Computed values

Sc2In3YN6 (Cm)
functional: PBE
V/N: 13 Å³ per atom

Al1 N4 Sc1 Y2 (R3m, No. 160)
functional: PBEsol
V/N: 12 Å³ per atom

PtRu2NiSi4 (Pm)
functional: PBEsol
crystal density: 8.869 g cm⁻³
nearest-neighbor distance averaged over all atoms: 2.372 Å
lattice constant a: 5.493 Å
lattice parameter b: 3.084 Å
cell length c: 6.280 Å
interaxial angle β in the conventional cell: 90.23 deg

Ba1 Ca1 O6 Sn2 (P4/mmm, No. 123)
functional: r2SCAN
remark: doubtful: it includes the strain energy of another functional's geometry
E_form: -2.4 eV/atom

I6 Ni1 Sn1 (R3, No. 146)
functional: r2SCAN0
largest atomic spin magnetic moment: 1.590 μB

Sn3Ge3N8 (R-3m)
functional: MS2
theoretical minimum vertical band gap: 0.719 eV

Ca1 O6 Ru2 Sr1 (Amm2, No. 38), [010] axis strained uniaxially by -2%
functional: PBE
density of states N(E) averaged over approximately E_F ± 0.2 eV: 0.687 states/eV per atom

Ag2Al3 (P-3m1)
functional: PBE
V/N: 18 Å³ per atom

Cr1 Te2, nanosheet, uniaxial strain of +1.6% parallel to the shortest primitive vector, no Poisson relaxation
functional: r2SCAN
theoretical bandgap: 0.0 eV

Ag3 Na1 S2 (Fd-3m, No. 227)
functional: PBE
remark: doubtful: it includes the strain energy of another functional's geometry
E_form: -0.4 eV/atom

Br3 Cl3 Cs2 Pb2 (P-4m2, No. 115)
functional: PET-MAD-S 1.6 (machine-learned potential)
V/N: 39 Å³ per atom

C5 Hf1 Mo2 Ta2 (C2/m, No. 12), strained +1.5% in shear between [100] and [010]
functional: r2SCAN
density of states N(E) averaged over approximately E_F ± 0.2 eV: 0.280 states/eV per atom

SnPtS4 (P2/m), at 2 GPa
functional: r2SCAN
theoretical bandgap: 0.6 eV

Al1 Li1 P4 Sn2 (I-4, No. 82)
functional: PET-OMat-S (machine-learned potential)
E_form: -0.3 eV/atom

K1 Nb2 O6 Sc1 (P4/mmm, No. 123)
functional: PBEsol
V/N: 12 Å³ per atom

ZrTi5N6 (C2/m), -1.2% uniaxial strain along [100]
functional: PBE
lattice constant a: 15.65 Å
lattice parameter b: 3.064 Å
cell length c: 5.293 Å
crystal density: 5.745 g cm⁻³
nearest-neighbor distance averaged over all atoms: 2.123 Å
min. N–1NN distance: 2.101 Å

ordered GaSb0.25As0.75 (P-43m, No. 215)
functional: PET-MAD-S 1.6+D3(BJ) (machine-learned potential)
E_form: -0.4 eV/atom

alpha-cristobalite SiO2 (P41212, No. 92), strained +1.5% in shear between [110] and [001]
functional: non-SCC DFTB (tight binding)
frequency of the lowest Γ-point optical mode (negative values denote imaginary frequencies): 31.20 1/cm

Ba2 O9 Sr1 Ti3 (P4mm, No. 99), (001) in-plane biaxial strain of -2.4%
functional: PBEsol
CBM effective mass: 0.57 m_e

ordered Ta0.5Nb0.5C (P4/mmm, No. 123), +1.5% (110) biaxial strain, out-of-plane dimension fixed
functional: SevenNet-l3i5 (machine-learned potential)
strain energy: 11.98 meV atom⁻¹
average in-plane normal stress (+ tensile, − compressive): 10.90 GPa

Ir1 Ru1 (P-6m2, No. 187)
functional: rev-vdW-DF2
V/N: 14 Å³ per atom

ordered Sc0.5Ga0.5N (P3m1, No. 156), (11-20) in-plane biaxial strain of +1.5%
functional: SCAN
CBM effective mass: 0.22 m_e

Se2 Ta1 Te2 Y1 (P-6m2, No. 187)
functional: LDA
density of states N(E) averaged over approximately E_F ± 0.4 eV: 0.850 states/eV per atom

C6 Hf1 Ta5 (P-3m1, No. 164)
functional: PBEsol
density of states N(E) averaged over approximately E_F ± 0.4 eV: 0.291 states/eV per atom

FePtNi6 (Cmcm)
functional: EAM (force field)
Hill shear modulus: 72.53 GPa
Young's modulus E in the Hill approximation: 193.0 GPa
isotropic Poisson ratio (VRH): 0.331
v_L (polycrystal): 5.048 km/s
polycrystalline transverse sound velocity: 2.539 km/s
elastic Debye temperature θ_D: 379.7 K

1T-PdSe2
functional: rVV10
density of states N(E) averaged over approximately E_F ± 0.2 eV: 0.447 states/eV per atom
energy relative to the Pbca phase: -19.55 meV atom⁻¹

Al1 Ga6 In1 N8 (Pm, No. 6), (010) in-plane biaxial strain of -1%
functional: GFN1-xTB (tight binding)
strain energy: 1.579 meV atom⁻¹
average in-plane normal stress (+ tensile, − compressive): -1.908 GPa

Al3CoN (R3m)
functional: LDA
net spin moment: 0.0 μB/atom

Hf2 N4 W1 Zr1 (Cmmm, No. 65)
functional: r2SCAN
density of states N(E) averaged over approximately E_F ± 0.2 eV: 0.310 states/eV per atom

Ag1 Pb1 Sn1 (Fmmm, No. 69)
functional: MACE-MPA-0 (machine-learned potential)
E_form: 0.0 eV/atom

Hf1 O8 Ti2 V1 (Pm, No. 6)
functional: PBEsol
largest atomic spin magnetic moment: 0.733 μB

C1 Cd4 Cl4 (I4/mmm, No. 139)
functional: PBE
V/N: 20 Å³ per atom